α-cristobalite SiO₂(101) with a single-silanol surface concentration of 4.9 × 10¹⁴ cm⁻², reaction O-H* + SnMe(NMe2)3 → O-Sn(NMe2)3* + CH4 (first ligand exchange), periodic cell with a 1.63 nm² cross section | RPBE//r2SCAN+rVV10 (remark: r2SCAN+rVV10 missed its lab check on barriers; a barrierless path may exist) | forward barrier from the adsorbed state: 1.76 eV | transition-state energy relative to the separated reactants: 1.50 eV | reverse barrier from the adsorbed products: 2.17 eV
GeH₄ adsorbate on the clean (111) surface of palladium, coverage 0.95 per nm², reacted: split into GeH (on Pd) and 3 × H (on Pd), 3 Ge-H bonds opened | RPBE (remark: the same calculation in r2SCAN+rVV10 missed its lab check) | adsorption energy with surface reaction, referenced to the gas-phase molecule (exothermic negative): -2.70 eV